r2SCAN+rVV10 predicts that the reaction O-Zr(C5H5)(NMe2)2* + H → O-Zr(C5H5)(NMe2)(NMeCH2)* + H2 (hydrogen abstraction by a radical; following O-H* + ZrCp(NMe2)3 → O-Zr(C5H5)(NMe2)2* + HNMe2; the grafted Zr is bonded to one O of the surface) on (101) surface of α-cristobalite SiO₂ with 4.9 Q³ silanols per nm² (1.63 nm² cell) has a computed gap of the thin slab with its surface states (after the step, with any gaseous product gone) of 1.55 eV.

HSE06-D3(BJ)//r2SCAN+rVV10 predicts that the etch step (*Si)(*SiH)2SiF + HF(g) → (*SiH)2SiF2 + *SiH (HF breaking the Si-Si back bond) on Si(110), with one H on each top Si atom (1.25 nm² cell) (remark: its k-points omit Γ, so the gap may be too wide) has a computed gap of the thin slab with its surface states (before the step) of 2.51 eV, a highest occupied level of the slab (before the step, relative to vacuum) of -5.70 eV, a lowest unoccupied level of the slab (before the step, relative to vacuum) of -3.18 eV, a computed gap of the thin slab with its surface states (at the transition state) of 2.43 eV and a computed gap of the thin slab with its surface states (with the products adsorbed) of 2.55 eV.